Calculated properties

| crystal | case | theory | remark | result |
|---|---|---|---|---|
| dissociation of adsorbed SiH₃CH₃ into adsorbed SiH₂CH₃ and H on the O-covered, Si-terminated Mo₃Si(110) surface (17.0 O nm⁻²) | supercell area of 1.35 nm² | RPBE//rev-vdW-DF2 | the layer has a lower arrangement that the search missed; the surface itself rearranges; counts from the reactant's rearranged layer; the top may be too high, as its layer is in a higher form than the reactant's; the search may have missed a lower arrangement of the layer; may include a further rebuilding of the surface | energy of the transition state relative to the gas-phase reactant 1.60 eV |
| amorphous In-Ga-Zn oxide (In:Ga:Zn = 2:3:1) | In atom (neighbours O at 2.13, 2.16, 2.18, 2.19, 2.26 and 2.26 Å; nearest metal Zn at 2.86 Å; 2.67 Å from the defect) at interstitial H (charge +1; as a hydroxyl; nearest metals Ga at 2.6 Å, Zn at 2.6 Å, In at 2.7 Å, In at 2.7 Å and In at 2.7 Å) | DFT (r2SCAN) | not checked against measurements; a learned potential made the glass; the structure isn't a minimum in HSE06; includes a lasting rearrangement of the glass; without the cell's charged background, about 0.2 eV higher per unit of positive charge; with the core hole its sign may differ | initial-state In 1s binding-energy shift (relative to its element's mean in the defect-free film) 0.04 eV; initial-state In 1s binding-energy shift (relative to the same atom without the defect) -0.63 eV |
| amorphous In-Ga oxide (In:Ga = 2:1) | In atom (with a share of the trapped electrons; neighbours O at 2.09, 2.11 and 2.25 Å; nearest metal In at 2.89 Å; 1.64 Å from the defect) at an O vacancy (charge 0; the missing O was bonded to 3 In; nearest metals In at 1.6 Å, In at 1.9 Å, In at 2.3 Å, In at 3.3 Å and In at 3.5 Å) | LAK ΔSCF on r2SCAN geometries | not checked against measurements; a learned potential made the glass | core-level In 3d binding-energy shift (relative to its element's mean in the defect-free film) -0.43 eV |
| perovskite SrHfO3 with 1 La for Sr and 1 Li for Sr in 8 formula units | lowest arrangement found, stress-free, space group Pm | r2SCAN+rVV10 | not checked against measurements | mean bond length of Hf 2.078 Å; shortest bond of Hf 2.037 Å; effective coordination number of Hf 6; largest displacement of Hf from its ideal site 0.08 Å; largest displacement of O from its ideal site 0.52 Å |
| otherwise bare AlAs(110) | reaction AsH3(g) + CH3* → AsH2* + CH4(g) (exchange with a surface group; the molecule's H atom bonds to the surface group's C atom, and the rest of the molecule stays on the surface) at a surface Al atom, H on an adjacent As, 1.36 nm² surface cell | transition-state theory on RPBE//r2SCAN+rVV10 | not checked against measurements | log10 of the rate of crossing the barrier in s⁻¹ (from the gas at 1 Torr, per free site, 400 °C) -4.3; log10 of the rate of crossing the barrier in s⁻¹ (from the gas at 1 Torr, per free site, 550 °C) -3.2; log10 of the rate of crossing the barrier in s⁻¹ (from the gas at 1 Torr, per free site, 700 °C) -2.4; log10 of the rate constant of crossing the barrier in s⁻¹ (from the adsorbed state, 400 °C) 4.6 |
| Pmc21 MgZnO₂ doped with 1.3×10^21 cm^-3 Mo on Zn sites (6.25% substitution) | ordered alloy, periodic array of neutral dopants, at the undoped r2SCAN lattice, site symmetry 1, no spin-orbit coupling | DFT (r2SCAN) | the same calculation in HSE06 missed its lab check; another form is close in energy, and other methods may prefer it; dopant states pin the Fermi level, so the carrier count is an estimate | rise of the absorption edge (undoped host with as many electrons in rigid bands) 0.349 eV; optical effective mass (undoped host with as many electrons in rigid bands) 0.362 m_e; unscreened plasma energy (undoped host with as many electrons in rigid bands) 0.810 eV |
| hydroxylated m-HfO₂(-111) surface (OH coverage: 2.3 nm⁻² terminal, 2.3 nm⁻² bridging) | band of the torsion of OH bonded to Hf (mixed with the Hf-O stretch of OH bonded to Hf; one mode per cell) at the reacting site before the step O-H* + InMe3 → O-InMe2* + CH4, 1.3 nm² surface cell | r2SCAN+rVV10 | - | share of the named motion in the band 62 % |
| Ni at the bcc Mo Σ3(110) twist grain boundary | A = 0.84 nm² per solute | DFT (PBEsol) | the same calculation in r2SCAN missed its lab check | segregation energy from a substitutional site in bulk Mo (negative if bound) (most stable site) -0.38 eV |